DFT results

Task: estimate the MS0 result for RbOsF6 (space group R-3).
Answer: largest spin moment on one atom 2.262 μB

Q: What does PET-OMat-S (machine-learned potential) give for cubic ordered MgS0.25Se0.75 (space group Pm-3m, No. 221) (-1.5% uniaxial strain along [001], other dimensions held)?
A: The energy relative to the unstrained cell is 1.758 meV/atom and the uniaxial stress, positive in tension is -1.923 GPa.

Q: What does GFN1-xTB (tight binding) give for tetragonal ordered InP0.75Sb0.25 (space group I-42m, No. 121)?
A: The volume is 28 Å³/atom.

Q: What does r2SCAN meta-GGA give for orthorhombic Cu3S2Te2V (space group Cmm2, No. 35)?
A: The calculated smallest direct gap is 1.108 eV.

Q: What does r2SCAN meta-GGA give for MgHgS2 (space group Pmc21)?
A: The volume is 24 Å³/atom.

Task: estimate the DFT (PBEsol) result for tetragonal AgGeInTe4 (space group I-4, No. 82).
Answer: formation energy -0.1 eV/atom

Q: What does r2SCAN meta-GGA give for Nb5VMo2 (space group C2)?
A: The lowest optical phonon at the zone centre (negative if imaginary) is 150.8 cm⁻¹.

Task: estimate the r2SCAN meta-GGA result for tetragonal Rh2MnAl intermetallic (space group P4/mmm, No. 123) (remark: without LO-TO splitting).
Answer: highest zone-center phonon frequency 306 cm-1

Task: estimate the HSEsol result for rhombohedral rubidium chromium fluoride RbCrF6 (space group R-3, No. 148) (-1.2% biaxial strain in the (0001) plane) (remark: without LO-TO splitting).
Answer: highest zone-center phonon frequency 699 cm-1

Q: What does rev-vdW-DF2 give for monoclinic Pd4CuAuSn4 intermetallic (space group C2/m, No. 12)?
A: The calculated band gap is 0.0 eV.

Q: What does rVV10 give for V2Se (space group P4/nmm) (on the lattice of Ta2Se)?
A: The density of states within about 0.2 eV of the Fermi level is 0.974 states/eV per atom.

Task: estimate the DFT (PBEsol) result for LaAlSeS (space group Pm).
Answer: mean electron effective mass 0.36 m_e